[MACE-MPA-0 (machine-learned potential)] Mg2IrAl3(10-10) surface (space group P63/mmc, #194), thickness t = 13.6 Å: surface energy σ = 0.97 J/m2
[MACE-MPA-0 (machine-learned potential)] PuOs2Si2(100) surface (space group I4/mmm, #139), thickness t = 4.1 Å: surface energy σ = 2.07 J/m2
[DFT-PBEsol] TiMnIrGe(110) surface (space group F-43m, #216), thickness t = 4.2 Å (remark: doubtful): surface energy σ = 2.02 J/m2
[HISS] EuCuGa3(100) surface (space group I4mm, #107), thickness t = 4.2 Å (remark: not the ground state; doubtful: it includes the strain energy of another functional's geometry): surface energy σ = 1.04 J/m2
[optB88-vdW] Ti3Nb2Ru5(110) surface (space group P2/m, #10), thickness t = 11.2 Å (remark: doubtful: it includes the strain energy of another functional's geometry): surface energy σ = 2.70 J/m2
[WC] BaCdAsF (space group P4/nmm), (100) surface, 8.8 Å film (remark: doubtful: it includes the strain energy of another functional's geometry): surface energy σ = 0.75 J/m2
[r2SCAN+rVV10] InGaPSb(11-20) surface (space group P3m1, #156), thickness t = 8.4 Å (remark: doubtful: it includes the strain energy of another functional's geometry): surface energy σ = 0.35 J/m2
[DFT-r2SCAN] Nb8Ni (space group I4/mmm), (100) surface, 4.8 Å film: surface energy σ = 2.61 J/m2
[vdW-DF3-opt1] KHI2 (space group I4/mcm), (100) surface, 11.8 Å film: surface energy σ = 0.20 J/m2
[PET-OMAD-S (machine-learned potential)] Ag2TeS2Se (space group Cmc21), (010) surface, 4.2 Å film: surface energy σ = 0.12 J/m2
[DFT-HSE06] MgCo5Ga4(110) surface (space group P4/mmm, #123), thickness t = 8.1 Å (remark: doubtful: it includes the strain energy of another functional's geometry): surface energy σ = 0.29 J/m2
[MS0] RhSn4 (space group P4/nbm), (101) surface, 8.5 Å film (remark: doubtful: it includes the strain energy of another functional's geometry): surface energy σ = 0.77 J/m2
[DFT-HSE06] Zr6IrCu5(010) surface (space group Cmmm, #65), thickness t = 20.4 Å (remark: doubtful: it includes the strain energy of another functional's geometry): surface energy σ = 1.74 J/m2
[DFT-PBEsol] In4Bi(001) surface (space group C2/m, #12), thickness t = 5.5 Å: surface energy σ = 0.41 J/m2
[PET-OMat-S (machine-learned potential)] Nb3Se4 (space group P63/m), (0001) surface, 5.1 Å film: surface energy σ = 0.86 J/m2
[DFT-PBEsol] MnSe(10-10) surface (space group P63mc, #186), thickness t = 7.2 Å (remark: not the ground state): surface energy σ = 0.41 J/m2
[PET-MAD-S 1.6 (machine-learned potential)] Cd4HgSeTe4(100) surface (space group Imm2, #44), thickness t = 9.1 Å: surface energy σ = 0.26 J/m2
[DFT-HSE06] Sc2Zr2O7(110) surface (space group C2/m, #12), thickness t = 5.3 Å: surface energy σ = 0.99 J/m2
[DFT-HSE06] ZrNbN(100) surface (space group P4/nmm, #129), thickness t = 9.9 Å (remark: doubtful: it includes the strain energy of another functional's geometry): surface energy σ = 2.38 J/m2
[MS-B86bl] Hf2Ge(101) surface (space group I4/mcm, #140), thickness t = 4.1 Å (remark: doubtful: it includes the strain energy of another functional's geometry): surface energy σ = 2.02 J/m2
[DFT-HSE06] Y4CS3(100) surface (space group I4/mmm, #139), thickness t = 10.8 Å (remark: doubtful: it includes the strain energy of another functional's geometry): surface energy σ = 0.64 J/m2
[EAM (force field)] θ-Al2Cu(101) surface, thickness t = 9.4 Å: surface energy σ = 1.22 J/m2
[DFT (LDA)] IrIn2(100) surface (space group I4/mcm, #140), thickness t = 12.8 Å (remark: doubtful: it includes the strain energy of another functional's geometry): surface energy σ = 1.48 J/m2
[DFT-HSE06] VRu3 (space group Pm-3m), (111) surface, 6.5 Å film (remark: doubtful: it includes the strain energy of another functional's geometry): surface energy σ = 2.56 J/m2
[PET-OMat-S (machine-learned potential)] Sc3Pt2Sn3 (space group P-62m), (10-10) surface, 12.8 Å film: surface energy σ = 1.26 J/m2
[DFT-r2SCAN] PdNiF2(11-20) surface (space group R-3m, #166), thickness t = 4.3 Å (remark: doubtful: it includes the strain energy of another functional's geometry): surface energy σ = 0.75 J/m2
[DFT (LDA)] LaYNiCu(010) surface (space group Amm2, #38), thickness t = 11.3 Å (remark: doubtful: it includes the strain energy of another functional's geometry): surface energy σ = 1.29 J/m2
[PET-OMat-S (machine-learned potential)] AgSbSe3(100) surface (space group C2/m, #12), thickness t = 20.4 Å: surface energy σ = 0.21 J/m2
[EAM (force field)] TiTaMo3 (space group Fmm2), (010) surface, 9.1 Å film: surface energy σ = 1.99 J/m2
[r2SCAN+SOC] ZrTiPt2Si2(010) surface (space group Pmc21, #26), thickness t = 22.3 Å (remark: doubtful: it includes the strain energy of another functional's geometry): surface energy σ = 2.36 J/m2
[BEEF-vdW] CuGeSiP3(010) surface (space group Cm, #8), thickness t = 7.5 Å (remark: doubtful: it includes the strain energy of another functional's geometry): surface energy σ = 0.79 J/m2
[PET-OMat-S (machine-learned potential)] ScZr4In(010) surface (space group Cmmm, #65), thickness t = 14.1 Å: surface energy σ = 1.58 J/m2